adsorbed SiH₂Br₂ on Sc–Si-terminated ScSi(010) (lattice constants ordered c < a < b) | rev-vdW-DF2 (remark: this method missed its lab check; an adsorbate has partly split; some starts fell apart, so it may be short-lived) | adsorption energy (negative values indicate binding): -3.16 eV | formation energy referenced to gas-phase HBr, SiH₄ and H₂: -4.68 eV
the reaction Cu(hfac)2* → Cu(CF3C(O)CC(CF3)O)(hfac)* + H* on Al-terminated θ-CuAl2(001) precovered with 2.7 C2H5 per nm², 1.83 nm² cell, hfac: hexafluoroacetylacetonate | harmonic transition-state theory on rev-vdW-DF2 (remark: this method missed its lab check on clean surfaces' barriers; the surface itself rearranges; it may split as it lands; a lower path, on which other bonds change too, may exist; may be too fast, as any rise to the separated fragments isn't counted; further bonds break past the saddle) | decadic logarithm of the forward rate coefficient in s⁻¹ at 200 °C: -15.0 | decadic logarithm of the forward rate coefficient in s⁻¹ at 300 °C: -10.1 | decadic logarithm of the forward rate coefficient in s⁻¹ at 400 °C: -6.6
SiHCl₂–Cl bond-breaking step SiHCl₃* → SiHCl₂* + Cl* on Si-terminated CoSi₂(111) with 3.6 CO nm⁻² preadsorbed, 1.12 nm² of surface per periodic cell | rev-vdW-DF2 | r(Cl···Si) of the scissile bond in the transition structure: 2.76 Å | imaginary frequency of the transition state (magnitude, rigid slab): 86 cm^-1 | total net Bader charge of the adsorbed species in the TS geometry: -0.61 e | ΔZPE‡ (forward): -0.11 eV
abstraction reaction MoCl₄ + GeH₃ → MoCl₃ + GeH₃Cl in the gas phase | PW6B95-D3(BJ)//ωB97X-D3(BJ) (remark: the same calculation in ωB97M-V missed its lab check on activation energies) | ΔH‡ for the quartet channel at T = 298 K referenced to the isolated reactants: -30.7 kJ/mol
P4̅m2 InAlP₂ with Se at 1.4×10²¹ cm⁻³ on 6.25% of P sites, ordered-alloy model without spin-orbit coupling, periodic arrangement of neutral dopant atoms, undoped bulk r2SCAN cell dimensions | LAK on r2SCAN geometries (remark: not checked against measurements) | electron–dopant coupling strength (RMS matrix element × cell volume, Δk = 1.11 Å⁻¹, 0.14 eV from the CB edge): 67 eV Å³
ordered AlSb₀.₁₂₅As₀.₈₇₅ (F4̄3m), aluminum-site erbium (Er_Al), ordered alloy, 16e site, 4 As neighbours at a mean 2.48 Å, pure elements as reservoirs | HSE (remark: the guest's 4f shell is frozen; not checked against measurements) | E_form (EF at midgap): -0.50 eV | stable charge state q at midgap EF: 0.00 e | formation energy at the VBM for charge state 0: -0.50 eV
hydroxyl-terminated bixbyite Y₂O₃(111) with 3.1 bridging OH groups per square nanometer, surface Y atom (bonded to 5 O, and to O of the adsorbate; 1.5 Å below the adsorbate-free surface's top heavy atom; one of 2 alike) beside reacted hexafluoroacetylacetone (enol) (split into C5HF6O2 (on Y) and H (on O)), surface coverage 0.52 nm⁻² | HSE06 ΔSCF on r2SCAN+rVV10 geometries (remark: its lab check passed, but had no case like this; its calibration, in a metal, may not carry over; other products may be lower; less sure for a transition metal in a compound) | BE(Y 3d5/2) relative to E_vac of the surface prior to adsorption (single-line experimental calibration): 160.36 eV
monoclinic HfO₂, hafnium-site magnesium (Mg_Hf), q = +1, S = 1/2, no electron-phonon scattering, orientational average | HSE06 (partly with r2SCAN force constants) + T-matrix and Boltzmann transport (remark: the same calculation in r2SCAN missed its lab check on dopants that give free carriers; the defect's scattering is probably a little low; leaves out scattering by the defect's spin or reorientation; the host's anharmonic force constants fit less well than usual) | threshold defect concentration (10% decrease in lattice thermal conductivity κ_lat, 300 K): 2.1e+19 cm^-3 | threshold defect concentration (50% decrease in lattice thermal conductivity κ_lat, 300 K): 3.2e+20 cm^-3
reaction Si3H8* → SiH3SiH2* + SiH3* on Si-terminated IrSi(011) (axes b < a < c) precovered with 2.5 CH2CHCH2 per nm², 1.57 nm² of surface per periodic cell | rev-vdW-DF2 (remark: not checked against measurements; it may split as it lands) | ΔE_rxn (species adsorbed separately): -2.95 eV
reaction Ir(MeCp)(cod)* → Ir(cyclo[C(CH2)CHCHCHCH])(cod)* + H* on Ir(100), cod: 1,5-cyclooctadiene | rev-vdW-DF2 | r(C···H) of the scissile bond in the transition structure: 1.32 Å | imaginary frequency of the transition state (magnitude, rigid slab): 414 cm^-1 | total net Bader charge of the adsorbed species in the TS geometry: 0.30 e | ΔZPE‡ (forward): -0.11 eV
AlN (aluminum nitride) (F4̄3m), pure shear stress on the (111) plane in the [1̄1̄2] direction | RPBE (remark: past the first instability in r2SCAN) | Cauchy shear stress τ under 42% shear deformation: 30.5 GPa
clean Ge(100)-p(2×2) with buckled dimers, Al atom (bonded to 3 C, and to Ge of the surface) of intact adsorbed AlEt3, surface coverage 0.78 nm⁻² | PBEsol ΔSCF on r2SCAN+rVV10 geometries (remark: not checked against measurements; at best metastable, as a reacted form is lower) | Al 2p3/2 core-level shift (CLS) referenced to Al with 3 bonded C neighbors in the isolated AlEt3 molecule: -2.54 eV
Rh-Al compound RhAl (Pm3̄m), titanium atoms randomly occupying aluminum lattice sites, Al-site fraction 6%, overall site fraction 2.8/100 | GGA-PBEsol | minimum interatomic distance r_min for Ti-Ti pairs: 3.06 Å | d_min(Ti–Al): 2.94 Å | d_min(Ti–Rh): 2.56 Å | minimum interatomic distance r_min for Al-Al pairs: 2.96 Å | d_min(Al–Rh): 2.56 Å | minimum interatomic distance r_min for Rh-Rh pairs: 2.96 Å
rocksalt (RS) Al₀.₆₇Sc₀.₃₃N supercell with substitutional doping of 4.17 Zn per 100 cations and 4.17 O per 100 anions, fully relaxed, single Al₃₀Sc₁₆Zn₂N₄₆O₂ SQS | r²SCAN (remark: not checked against measurements) | a: 4.230 Å
ordered Hf₀.₅Zr₀.₅O₂ (Pc), oxygen-site carbon next to oxygen-site carbon (C_O–C_O), polar orthorhombic phase, alternating Hf and Zr (001) planes, +4 charge state, 4-fold coordinated O site, C1 symmetry | HSE06 at r2SCAN's lattice (remark: the structure may be metastable in r2SCAN) | C-C bond distance at the defect site: 1.343 Å
gas-phase dissociative electron attachment e⁻ + Pd(NH2)(acac) → Pd(acac)⁻ + NH2, acac: acetylacetonato | B2GP-PLYP-D3(BJ)//ωB97X-D3(BJ) (remark: not checked against measurements) | thermodynamic threshold (T = 0 K): 1.27 eV
amorphous Ga-Zn oxide (Ga:Zn = 1:1), Zn atom (bonded to 4 O; 3.96 Å from the defect) at interstitial H (charge -1; as H on metal; nearest metals Ga at 1.6 Å, Zn at 2.2 Å, Ga at 2.5 Å, Zn at 2.9 Å and Zn at 3.0 Å) | LAK on r2SCAN geometries (remark: such values missed their lab check; a learned potential made the glass; usually not the lowest form at this charge) | C_Q (e²qQ/h) of ⁶⁷Zn: -14.1 MHz
initially bare GaAs(110), then modified (added Cl: 3.0 per nm²), recoil ejection of GaCl from the surface, kick along the outward normal to the group GaCl as a whole with ligands that it shared with its neighbours, which has 3 Ga-As and 1 Cl-Ga bonds to the surface and whose Ga lies 1.91 Å below the highest atom, 1.35 nm² cell at 0 K | r²SCAN (remark: not checked against measurements) | single-point removal energy of neutral GaCl with no geometry optimization: 4.88 eV
surface step HI* + O* → OH* + I* on an Mo(110) slab carrying 10.7 preadsorbed O atoms per nm², 1.12 nm² of surface per periodic cell | r2SCAN+rVV10//rev-vdW-DF2 (remark: not checked against measurements; the layer has a lower arrangement that the search missed) | ΔE_rxn (species adsorbed separately): -1.39 eV
Ti–O bond cleavage in Ti(OH)₃-OTi(OH)₃ (a cluster model of TiO₂) by HCl in aqueous solution, with 3 extra waters treated explicitly, 1 mol L⁻¹ preassembled etchant, metal first coordinates the incoming group | r2SCAN-D4/SMD//B3LYP-D4 (remark: this method missed its lab check; the change with temperature is unreliable; the metal has fewer neighbors than in many solids, so may react far more easily than its film; the metal may hold too few waters; ωB97M-V's barriers on metals are below measured ones; forms with a further bridge, which can be much lower, were left out) | log₁₀(k_TST/s⁻¹) per bond (80 °C, [preassociated etchant] = 1 M): 4.6
Hf₀.₅Zr₀.₅O₂ (polar orthorhombic Pca2₁) doped with Gd on 6.25% of the cation sublattice and charge-balanced by vacancies on 1.56% of O sites, ε = +2% (biaxial), (001) film, Hf₁₅Zr₁₅Gd₂O₆₃ SQS supercell, uniform P reversal, oxygen moving across the cation planes via a Pbcm structure | r2SCAN+rVV10 | average relative displacement of anions and cations on polarization reversal: 0.732 Å | effective anion charge averaged over the switching path: -2.08 e
amorphous In-Zn oxide (In:Zn = 1:5), Zn atom (neighbours O at 1.91, 1.95, 1.98 and 2.02 Å; nearest metal Zn at 2.66 Å; 3.19 Å from the defect) at an O vacancy (charge +2; the missing O was bonded to 2 In and 2 Zn; nearest metals In at 2.2 Å, Zn at 2.2 Å, In at 2.4 Å, Zn at 2.5 Å and Zn at 3.2 Å) | HSE06 ΔSCF on r2SCAN geometries (remark: not checked against measurements; a learned potential made the glass; the structure isn't a minimum in HSE06; without the cell's charged background, about 0.2 eV higher per unit of positive charge) | Zn 2p XPS binding energy shift vs. the mean over Zn atoms in the defect-free film: 0.12 eV
AlN in the wurtzite structure with 12.5% Mg and 12.5% Hf cation substitution and with doped and dopant-free cation planes alternating along c, unstressed, Al₃₆Mg₆Hf₆N₄₈ simulation cell, polarization switching of 48 f.u. along the lowest unconstrained path identified | r²SCAN (remark: not checked against measurements) | ferroelectric switching barrier: 72.9 meV per formula unit
monoclinic Ga₂O₃, oxygen monovacancy next to gallium-site beryllium (V_O–Be_Ga), 6 O around the Ga site (mean 2.00 Å) and 3 Ga around the O site (mean 1.87 Å), M = 1 μ_B for charge 0, 0 μ_B for charge -1, charge 0 in its metastable form | DD-r2SCAN (remark: one charge is never the lowest (negative U); such values missed their lab check) | Eem for electron capture at q = 0 (vertical, if radiative): 0.87 eV | vertical optical ionization energy, electron to the conduction band, initial charge state -1: 3.76 eV
BAs (F4̄3m), phosphorus on the boron sublattice at the B-core 30° Shockley partial dislocation, Burgers vector 1/6⟨112⟩, line along ⟨110⟩, glide plane (111), core structure: glide set, with its core atoms paired along the line, one defect per 13.5 Å of line | r²SCAN | P nearest-neighbour distance at the dislocation core (q = +1): 1.97 Å | q_Löwdin(P) at the dislocation core, defect charge q = +1: 0.27 e | m_Hirshfeld(P) at the dislocation core, q = +1: 0.20 μB | core-centre distance of the minimum-energy site, charge +1: 0.4 Å | Voronoi excess volume, before segregation, of its most favourable core site at charge +1: -8.0 %
gaseous Sc(NEtMe)(OH), name: (ethylmethylamido)(hydroxo)scandium | ωB97M-V//ωB97X-D3(BJ) (remark: not checked against measurements) | adiabatic EA with rearrangement of the anion: 0.63 eV
rutile GeO2 (P42/mnm) with Mo on 2.08% of the Ge sites (7.5×10²⁰ cm⁻³), periodic array of neutral dopants, at the undoped r2SCAN lattice, no spin-orbit coupling | LAK on r2SCAN geometries (remark: not checked against measurements) | theoretical Ē(second-lowest majority-spin Mo d gap level) − E_VBM: 1.92 eV | theoretical bottom of the second-lowest majority-spin Mo d level in the gap (above the valence band edge): 1.92 eV | theoretical top of the second-lowest majority-spin Mo d level in the gap (above the valence band edge): 1.93 eV | occupation of the second-lowest majority-spin Mo d level in the band gap: 100 % | share on Mo of the second-lowest majority-spin Mo d level in the gap: 70 %
Ru(dmbd)(CO)₃* → Ru(CH₃C(CH)C(CH₂)CH₃)(CO)₃* + H* on Ru(0001) at 3.8 CO per nm² precoverage, 1.59 nm² cell, dmbd: 2,3-dimethylbutadiene | harmonic transition-state theory on r2SCAN+rVV10//rev-vdW-DF2 (remark: the same calculation in rev-vdW-DF2 missed its lab check on clean surfaces' barriers; may be too fast, as any rise to the separated fragments isn't counted) | log10(reaction probability per collision from the gas) at 300 °C, site blocking by the layer ignored: 0.0
GaN (gallium nitride), gallium monovacancy next to gallium-site manganese (V_Ga–Mn_Ga), charge 0, spin 5/2, about Cs symmetry, nucleus: Ga with 4 N at 1.93 to 1.95 Å, 3.21 Å from the atom with the most spin, mean of 2 alike | DD-PBE0 on HSE06 geometries (remark: may be spin-contaminated; the isotropic part lacks core polarization) | A_iso(⁶⁹Ga): 11.4 MHz | axial hyperfine coupling constant b of ⁶⁹Ga (with A∥ = a + 2b): 0.86 MHz
polar orthorhombic (Pca21) HfO2 with Al on 12.5% of the cation sites and compensating vacancies on 3.12% of the O sites, (111) film at 0% biaxial strain, one quasi-random Hf28Al4O62 cell, uniform polarization reversal with the polar and spacer layers swapping roles | GGA-PBEsol (remark: the same calculation in r2SCAN+rVV10 missed its lab check; a more distorted form of the stress-free polar phase is lower; another path to the same state is lower; real films switch at far lower fields) | intrinsic Ec from the steepest slope of the path (forward): 6.2 MV/cm | backward intrinsic coercive field (maximum-slope estimate from the switching path): 5.4 MV/cm
thermal ALD of Ni2Al3 on Al-terminated Ni2Al3(10-11) from NiCp2, then Al(N(CH3)2)3, then H2, doses: 10 Pa for 2 s then 100 Pa for 10 s then 100 Pa for 10 s, with 5 s purges | a mean-field microkinetic model on rev-vdW-DF2 (worse than guessing on published processes) (remark: this model missed its lab check; the model has no sink for the precursor's carbon, so any that stays limits growth; saturation is unsure, as dense layers rebuild the surface; no growth of Ni2Al3, with solid AlN favoured; that may be false, as this functional puts deposition too far uphill) | net Al deposition per ALD cycle at 100 °C: 0.00 atoms/nm² | net Ni deposition per ALD cycle at 100 °C: 0.00 atoms/nm²
thermal ALD of Rh on Rh(111) from Rh(Me-amd)(CO)2, then (CH3)3CNH2, doses: 10 Pa for 2 s then 100 Pa for 10 s, with 5 s purges, Me-amd: N,N'-dimethylacetamidinate | a mean-field microkinetic model on optB88-vdW//rev-vdW-DF2 (worse than guessing on published processes) (remark: this model missed its lab check; the model has no sink for the precursor's carbon, so any that stays limits growth; no growth of Rh, with solid C favoured; that may be false, as this functional puts deposition too far uphill) | net Rh deposition per ALD cycle at 100 °C: 0.00 atoms/nm² | net Rh deposition per ALD cycle at 200 °C: 0.010 atoms/nm²